DFT results

The neutral point defect v_Cu in Cu in Fm-3m (27-atom cell, chemical potentials of the pure elements) was studied in GFN1-xTB (tight binding), where its formation enthalpy equals 0.17 eV. In the lab, Cu (Fm-3m) shows a vacancy formation energy of 1.31 eV (monovacancy formation enthalpy, positron annihilation).
Within PBEsol, the neutral point defect Al_i in AlGa3P4 in Amm2 (32-atom cell, chemical potentials of the pure elements) (remark: doubtful: it includes the strain energy of another functional's geometry) is found to have a formation enthalpy of 2.72 eV.
Within r2SCAN, the neutral point defect Al_Ga (site 2 of 5) in AlGa5PAs5 in Pm (24-atom cell, chemical potentials of the pure elements) (remark: doubtful: it includes the strain energy of another functional's geometry) is found to have a formation enthalpy of -0.38 eV.
Within PBE, the neutral point defect v_Sn (site 2 of 2) in Sn2Ge3SiN8 in Pm (28-atom cell, chemical potentials of the pure elements) (remark: doubtful) is found to have a formation enthalpy of 7.02 eV.
Within rVV10, the neutral point defect v_In in InAs in P3m1 (In-rich chemical potentials, 36 atoms per supercell, biaxial ε_∥ = +2% in (0001)) (remark: doubtful: it includes the strain energy of another functional's geometry) is found to have a formation enthalpy of 2.64 eV.
Within PET-MAD-S 1.6 (machine-learned potential), the neutral point defect Ge_Si (next to 3 Ge and 1 Sn) in Sn2Ge3Si3 in P1 (32-atom cell, chemical potentials of the pure elements) is found to have a formation enthalpy of -0.11 eV.
Within r2SCAN, a neutral As vacancy (site 3 of 3) in In3Ga3PAs5 in R3 (24-atom cell, from the pure elements) (remark: doubtful: it includes the strain energy of another functional's geometry) is found to have a formation enthalpy of 3.35 eV.
The neutral point defect v_Bi in half-Heusler BiMgLi (24-atom cell, chemical potentials of the pure elements) was studied in PBEsol, where its formation enthalpy equals 2.78 eV.
The neutral point defect v_Ga in 2H-GaCuO2 in P6_3/mmc (referenced to the elemental phases, 32 atoms per supercell, biaxial ε_∥ = -1% in (0001)) was studied in rSCAN (remark: doubtful: it includes the strain energy of another functional's geometry), where its formation enthalpy equals 7.93 eV.
Within PBE, the neutral point defect Li_i in ZnBaPF in P4/nmm (32-atom cell, chemical potentials of the pure elements) (remark: doubtful) is found to have a formation enthalpy of 0.10 eV.
The neutral point defect Va_C (site 5 of 6) in VNbTa2Ti2C6 in Amm2 (24-atom cell, chemical potentials of the pure elements) was studied in MS2 (remark: doubtful: it includes the strain energy of another functional's geometry), where its formation enthalpy equals 0.57 eV.
Within r2SCAN, the neutral point defect Ge_Te in rhombohedral GeTe (32-atom cell, Te-rich growth conditions) (remark: doubtful: it includes the strain energy of another functional's geometry) is found to have a formation enthalpy of 1.86 eV.
Within PBEsol, a neutral Si vacancy (next to 1 Co, 3 Ni and 6 Si) in TiCoNiSi6 in P3m1 (36-atom cell, from the pure elements) is found to have a formation enthalpy of 2.06 eV.
The neutral point defect v_Ti in SnTiS4 in I-4 (30-atom cell, chemical potentials of the pure elements) was studied in r2SCAN, where its formation enthalpy equals 5.03 eV.
The neutral point defect v_Si (site 4 of 5) in GeSi5N8 in Pm (28-atom cell, chemical potentials of the pure elements) was studied in WC (remark: doubtful: it includes the strain energy of another functional's geometry), where its formation enthalpy equals 11.36 eV.
The neutral point defect F_i in VZrF6 in I4/mmm (32-atom cell, chemical potentials of the pure elements) was studied in r2SCAN+rVV10, where its formation enthalpy equals -2.88 eV.